With r2SCAN+rVV10, we obtain for PbPo(110) (space group No. 225) (9.3 Å thick layer) an E_vac − E_CBM of 3.95 eV.
Calculations on BaCa2Br6(11-20) (space group No. 162) (14.7 Å thick layer) with r²SCAN yield an E_vac − E_CBM of 2.16 eV.
With r²SCAN, we obtain for Be2CdSe3(010) (space group No. 43) (17.4 Å thick layer) an E_vac − E_CBM of 3.09 eV.
Calculations on the (110) surface of PbClBr (space group Pnma) (7.8 Å film) with r²SCAN yield an E_vac − E_CBM of 3.26 eV.